DFT results

crystal & symmetry & theory & valence-band separation E$_{v1}$ − E$_{v2}$ [eV] \\
\hline
AgBaScSe$_{3}$ & #62 & r2SCAN+rVV10 & 0.03 \\
C$_{13}$H$_{18}$BF$_{4}$NO$_{2}$ & #4 & r2SCAN+rVV10 & 0.00 \\
ordered Mg$_{0.5}$Cd$_{0.5}$Po & #160 & r2SCAN+rVV10 & 0.00 \\
I$_{2}$O$_{2}$Pb$_{3}$ & #62 & r2SCAN+rVV10 & 0.00 \\
rhombohedral Al$_{4}$C$_{3}$ & - & r2SCAN & 0.00 \\
ordered LiHf$_{0.5}$Ti$_{0.5}$RhGe & #115 & r2SCAN & 0.03 \\
ordered LiInTe$_{1.5}$Se$_{0.5}$ & #5 & r2SCAN+rVV10 & 0.13 \\
chalcopyrite-ordered GaSb$_{0.5}$As$_{0.5}$ & - & r2SCAN+rVV10 & 0.00 \\
K$_{2}$N$_{6}$Re$_{2}$Zr & #12 & r2SCAN & 0.35 \\
BrCN$_{3}$Y$_{2}$ & #65 & r2SCAN & 0.45 \\
As$_{2}$CaCs$_{2}$Zn & #72 & r2SCAN+rVV10 & 0.16 \\
I$_{2}$O$_{11}$S$_{2}$ & #33 & r2SCAN+rVV10 & 0.00 \\
AuLa$_{2}$ScTe$_{5}$ & #36 & r2SCAN+rVV10 & 0.48 \\
TlHoSe2 & R-3m & r2SCAN+rVV10 & 1.00 \\
C$_{10}$H$_{18}$CaCl$_{2}$F$_{2}$N$_{2}$O$_{4}$ & #4 & r2SCAN+rVV10 & 0.00 \\
BaP$_{2}$Zn$_{2}$ & #164 & r2SCAN & 0.00 \\